According to hybrid DFT (HSE06), Al on Y's site next to a vacancy of O in cubic Y2O3 (Ia-3) (in its lowest form at each charge) (remark: not checked against measurements) has a min eig(P_ij), elastic dipole tensor, q = +2, E_F − E_VBM = 0 (positive for expansion) of -17.9 eV, a middle eigenvalue of the elastic dipole tensor, charge state +2, E_F at the valence band maximum (positive for lattice expansion) of -8.0 eV and a maximum eigenvalue of the elastic dipole tensor P_ij for q = +2 and E_F = E_VBM (positive = expansive) of -7.4 eV.
According to DFT (r2SCAN), a missing silicon atom adjacent to interstitial hydrogen (V_{Si}–H_{i}) in 3C-silicon carbide (F-43m, no. 216) (minimum-energy configuration at every charge state) (remark: the spin is unsure; not checked against measurements) has a min eig(P_ij), elastic dipole tensor, q = -1, E_F − E_VBM = 0 (positive for expansion) of 3.2 eV, a middle eigenvalue of the elastic dipole tensor, charge state -1, E_F at the valence band maximum (positive for lattice expansion) of 3.2 eV and a maximum eigenvalue of the elastic dipole tensor P_ij for q = -1 and E_F = E_VBM (positive = expansive) of 6.5 eV.
At the DFT (r2SCAN) level, a substitutional magnesium impurity at the silicon site adjacent to interstitial hydrogen (Mg_{Si}–H_{i}) in β-silicon nitride (minimum-energy configuration at every charge state) (remark: not checked against measurements) shows a min eig(P_ij), elastic dipole tensor, q = -1, E_F − E_VBM = 0 (positive for expansion) of 12.2 eV, a middle eigenvalue of the elastic dipole tensor, charge state -1, E_F at the valence band maximum (positive for lattice expansion) of 19.1 eV and a maximum eigenvalue of the elastic dipole tensor P_ij for q = -1 and E_F = E_VBM (positive = expansive) of 20.8 eV.
According to DD-r²SCAN, a substitutional nitrogen impurity at the oxygen site adjacent to interstitial hydrogen (N_{O}–H_{i}) in rhombohedral lanthanum aluminum oxide (minimum-energy configuration at every charge state) (remark: rough, as the host's stress is far from linear; the pair may not be bound; not checked against measurements) has a min eig(P_ij), elastic dipole tensor, q = -2, E_F − E_VBM = 0 (positive for expansion) of 4.5 eV, a middle eigenvalue of the elastic dipole tensor, charge state -2, E_F at the valence band maximum (positive for lattice expansion) of 15.1 eV and a maximum eigenvalue of the elastic dipole tensor P_ij for q = -2 and E_F = E_VBM (positive = expansive) of 19.8 eV.
According to hybrid DFT (HSE06), a substitutional tungsten impurity at the hafnium site adjacent to a substitutional yttrium impurity at the hafnium site (W_{Hf}–Y_{Hf}) in ordered Hf0.5Zr0.5O2 (Pc, no. 7) (atomically ordered alloy, global-minimum geometry for each charge state q) (remark: the supercell may bias an open shell's anisotropy; not checked against measurements) has a min eig(P_ij), elastic dipole tensor, q = -1, E_F − E_VBM = 0 (positive for expansion) of 2.9 eV, a middle eigenvalue of the elastic dipole tensor, charge state -1, E_F at the valence band maximum (positive for lattice expansion) of 6.4 eV and a maximum eigenvalue of the elastic dipole tensor P_ij for q = -1 and E_F = E_VBM (positive = expansive) of 9.9 eV.
According to DFT (r2SCAN), a substitutional yttrium impurity at the aluminum site adjacent to a substitutional zirconium impurity at the aluminum site (Y_{Al}–Zr_{Al}) in α-aluminium oxide (minimum-energy configuration at every charge state) (remark: the supercell may bias an open shell's anisotropy; not checked against measurements) has an algebraically smallest eigenvalue of P_ij, the elastic dipole tensor, in the 0 charge state (positive if the crystal expands) of 29.8 eV, a P_2 (q = 0), elastic dipole tensor eigenvalue with P_1 ≤ P_2 ≤ P_3 (positive for expansion) of 47.8 eV and a largest principal value of the elastic dipole tensor in charge state 0 (positive for lattice expansion) of 47.8 eV.
According to DFT (r2SCAN), a substitutional tin impurity at the hafnium site adjacent to a substitutional yttrium impurity at the hafnium site (Sn_{Hf}–Y_{Hf}) in monoclinic hafnium dioxide (minimum-energy configuration at every charge state) (remark: the supercell may bias an open shell's anisotropy; not checked against measurements) has an algebraically smallest eigenvalue of P_ij, the elastic dipole tensor, in the 0 charge state (positive if the crystal expands) of 6.4 eV, a P_2 (q = 0), elastic dipole tensor eigenvalue with P_1 ≤ P_2 ≤ P_3 (positive for expansion) of 12.4 eV and a largest principal value of the elastic dipole tensor in charge state 0 (positive for lattice expansion) of 16.4 eV.
According to DD-r²SCAN, a substitutional magnesium impurity at the silicon site adjacent to interstitial hydrogen (Mg_{Si}–H_{i}) in quartz (silicon dioxide) (P3221, no. 154) (minimum-energy configuration at every charge state) (remark: not checked against measurements) has a min eig(P_ij), elastic dipole tensor, q = -1, E_F − E_VBM = 0 (positive for expansion) of 0.1 eV, a middle eigenvalue of the elastic dipole tensor, charge state -1, E_F at the valence band maximum (positive for lattice expansion) of 2.3 eV and a maximum eigenvalue of the elastic dipole tensor P_ij for q = -1 and E_F = E_VBM (positive = expansive) of 9.5 eV.
At the DD-r²SCAN level, gold on a lattice site (Au_{Ge}) in germanium (minimum-energy configuration at every charge state) (remark: the spin is unsure) shows a min eig(P_ij), elastic dipole tensor, q = +1, E_F − E_VBM = 0 (positive for expansion) of -2.2 eV, a middle eigenvalue of the elastic dipole tensor, charge state +1, E_F at the valence band maximum (positive for lattice expansion) of -2.2 eV and a maximum eigenvalue of the elastic dipole tensor P_ij for q = +1 and E_F = E_VBM (positive = expansive) of 9.9 eV.
According to DFT (r2SCAN), Sn on In's site next to a vacancy of In in zinc-blende InP (F-43m) (in its lowest form at each charge) has a min eig(P_ij), elastic dipole tensor, q = -1, E_F − E_VBM = 0 (positive for expansion) of -10.3 eV, a middle eigenvalue of the elastic dipole tensor, charge state -1, E_F at the valence band maximum (positive for lattice expansion) of -6.5 eV and a maximum eigenvalue of the elastic dipole tensor P_ij for q = -1 and E_F = E_VBM (positive = expansive) of -5.7 eV.
According to DFT (r2SCAN), gold on a lattice site adjacent to antimony on a lattice site (Au_{Si}–Sb_{Si}) in silicon (minimum-energy configuration at every charge state) has a min eig(P_ij), elastic dipole tensor, q = -1, E_F − E_VBM = 0 (positive for expansion) of 3.9 eV, a middle eigenvalue of the elastic dipole tensor, charge state -1, E_F at the valence band maximum (positive for lattice expansion) of 10.9 eV and a maximum eigenvalue of the elastic dipole tensor P_ij for q = -1 and E_F = E_VBM (positive = expansive) of 12.4 eV.